formula & symmetry & system & functional & remark & result & lab value \\
\hline
V4Rh & C2/m & - & rev-vdW-DF2 & - & mean density of states in a window of roughly ±0.2 eV centred on E$_{F}$ 0.850 states/eV per atom & - \\
rhombohedral CaC$_{6}$ & - & (10$\bar{1}$0) surface, 6.2 Å film & PET-MAD-S 1.6 (machine-learned potential) & - & specific surface energy 2.52 J/m^2 & - \\
HfSnPtSe6 & Cm & sheet, 2 layers & PBEsol & - & calculated smallest direct gap 1.067 eV & - \\
InGa$_{3}$Al$_{2}$P$_{6}$ & C222 & neutral gallium antisite on the aluminum site, 24-atom cell, from the pure elements & r2SCAN+D3(BJ) & - & ΔE$_{f}$ 0.42 eV & - \\
InGa$_{5}$PAs$_{5}$ & Cm & - & r2SCAN & - & cell volume per atom 23.2 Å^3/atom & - \\
LaIrIn$_{2}$ & Cmcm & (001) surface, 4.1 Å film & r2SCAN+SOC & - & mean density of states in a window of roughly ±0.2 eV centred on E$_{F}$ 1.301 states/eV per atom & - \\
Ir$_{2}$Si & Pnma & (010) surface, 8.0 Å film & r2SCAN+SOC & - & mean density of states in a window of roughly ±0.2 eV centred on E$_{F}$ 0.744 states/eV per atom & - \\
ordered Mg$_{2}$In$_{2.5}$Ga$_{0.5}$ & P4/mmm & (110) surface, 9.1 Å film & LDA & - & work function φ 4.21 eV & - \\
Rb2PdH4 & I4/mmm & - & GW (G0W0 from r2SCAN) & - & calculated band-gap energy 4.53 eV & - \\
Ti$_{5}$Ru$_{6}$As & - & (001)-cut slab, about 13 Å thick (on the ordered crystal's own axes) & r2SCAN & - & mean density of states in a window of roughly ±0.2 eV centred on E$_{F}$ 0.596 states/eV per atom & - \\
Mn$_{2}$GaGe & I4mm & (110) surface, 3.8 Å film & PBEsol & doubtful & specific surface energy 1.93 J/m^2 & - \\
D03 trimanganese silicide & - & - & PBEsol & doubtful & mean density of states in a window of roughly ±0.4 eV centred on E$_{F}$ 0.962 states/eV per atom; spin polarization around the Fermi energy 64.68 %; largest local magnetic moment (spin contribution) 2.208 Bohr magnetons & ordered moment = 1.7 μB (DO3, for Mn, B site, neutron diffraction) \\
AlB2-type uranium disilicide & - & (11$\bar{2}$0) surface, 6.0 Å film & LDA & - & mean density of states in a window of roughly ±0.2 eV centred on E$_{F}$ 2.202 states/eV per atom; spin polarization around the Fermi energy 57.57 %; largest local magnetic moment (spin contribution) 1.632 Bohr magnetons & - \\
NbW3S6Se2 & Imm2 & V substituting for W (next to 6 S), 1 in 6 & r2SCAN+D3(BJ) & - & mean density of states in a window of roughly ±0.4 eV centred on E$_{F}$ 0.330 states/eV per atom & - \\
CoNi$_{3}$CuAl$_{5}$ & P4mm & neutral nickel antisite on the copper site, 40-atom cell, from the pure elements & r2SCAN+rVV10 & doubtful: it includes the strain energy of another functional's geometry & ΔE$_{f}$ -0.79 eV & - \\
Ni3In & P63/mmc & Pd substituting for Ni, 1 in 18 & r2SCAN & - & mean density of states in a window of roughly ±0.4 eV centred on E$_{F}$ 0.830 states/eV per atom; spin polarization around the Fermi energy -42.74 %; largest local magnetic moment (spin contribution) 0.365 Bohr magnetons & - \\
MnFeAu4Pd3 & Cm & - & r2SCAN & - & mean density of states in a window of roughly ±0.4 eV centred on E$_{F}$ 0.479 states/eV per atom; spin polarization around the Fermi energy -39.57 %; largest local magnetic moment (spin contribution) 4.316 Bohr magnetons; formation energy referenced to the C2/m phases of Mn$_{2}$Au$_{4}$Pd$_{3}$ and Fe$_{2}$Au$_{4}$Pd$_{3}$ -0.854 meV per atom & - \\
potassium manganese fluoride & P2$_{1}$/m & (001) surface, 8.8 Å film & HSE06 & not the ground state & calculated band-gap energy 3.70 eV & - \\
PbSn5Se6 & C2/m & - & r2SCAN & - & cell volume per atom 27.6 Å^3/atom & - \\
Fe2NiP & P1 & Os substituting for Fe (next to 7 Fe, 3 Ni and 4 P), 1 in 16 & HSE12s & - & mean density of states in a window of roughly ±0.4 eV centred on E$_{F}$ 0.260 states/eV per atom; spin polarization around the Fermi energy -16.62 %; total spin moment per cell 46.41 Bohr magnetons; largest local magnetic moment (spin contribution) 3.294 Bohr magnetons & - \\
ZnSnSbBi & R3m & (11$\bar{2}$0) surface, 6.8 Å film & PBEsol & - & work function φ 4.68 eV & - \\
CrAsTe & Pca2$_{1}$ & (100) surface, 12.6 Å film & PBEsol & - & largest local magnetic moment (spin contribution) 2.929 Bohr magnetons & - \\
UCaLiF8 & I-4, tetragonal & - & PBEsol & - & largest local magnetic moment (spin contribution) 0.855 Bohr magnetons & - \\
Mg$_{3}$Y$_{3}$PtGa$_{2}$ & P31m & - & r2SCAN+SOC & - & mean density of states in a window of roughly ±0.4 eV centred on E$_{F}$ 0.669 states/eV per atom & - \\